Simulation summary

| formula | symmetry | case | functional | result |
|---|---|---|---|---|
| HgGe2Bi2 | Pm, No. 6 | - | r²SCAN+rVV10 | V/N 28.9 A^3/atom |
| NbSe4 | P4/mcc | (100) surface | r2SCAN meta-GGA | vacuum work function 5.43 eV |
| InNbWN4 | Cm | - | r2SCAN meta-GGA | formation energy from the elements -0.51 eV/atom |
| Mn2Sc2S5 | C2/m, No. 12 | - | r²SCAN+rVV10 | formation energy from the elements -1.69 eV/atom |
| Sr2Th4H13 | Pmmm, No. 47 | (1 0 1) surface plane | r2SCAN meta-GGA | specific surface energy 0.86 J/m^2 |
| FeP2O7 | P21, No. 4 | - | r²SCAN+U | bulk modulus B0 59 GPa |
| Ti4Fe3Zn5 | P-6m2 | - | r2SCAN meta-GGA | net magnetic moment μ 0.17 Bohr magnetons per atom |
| SrMn7O8 | P21, No. 4 | - | r²SCAN+U | largest atomic magnetic moment 4.02 μ_B; net magnetization 0.00 T; energy gain of the FM state over the most stable alternative spin configuration -137.7 meV per magnetic atom |